First-principles data

formula  space group  case  functional  remark  calculated band-gap energy [eV]  measured
In7GaSe5S3  P3m1  -  r2SCAN+D3(BJ)  -  0.77  -
CsKNa<sub>2</sub>Zn<sub>4</sub>P<sub>4</sub>  I4mm  -  N12  -  0.74  -
BiSbO<sub>2</sub>Se  Cmmm  -  LDA (VWN)  -  0.00  -
Ag2ZnSnS4  Ama2  -  HSE06  -  1.15  -
Cd<sub>3</sub>Hg<sub>2</sub>SSe<sub>4</sub>  R3m  -  HSE06  -  0.58  -
CsAgCdSe<sub>2</sub>  I-4m2  -  PBEsol  -  0.75  -
α-cristobalite silica  -  -  GW (G₀W₀@HSE06)  -  9.27  SiO2 (amorphous, fused silica): band gap = 8.9 eV
HfZr<sub>3</sub>S<sub>6</sub>Se<sub>2</sub>  P3m1  -  LDA  doubtful: the gap is so narrow that the bands may be crossed or inverted  0.08  -
CrPtF6  P-31c  -  r2SCAN+rVV10  -  0.00  -
α-TeVO4  P21/c  -  SCAN  -  0.91  -
high-temperature V3O5  C2/c  at 7.5 GPa  GAM  -  0.00  V3O5 (P2/c) at ambient pressure: optical gap = 0.62 eV (298 K)
GaAl<sub>3</sub>P<sub>3</sub>As  P3m1  -  mBEEF  -  2.03  -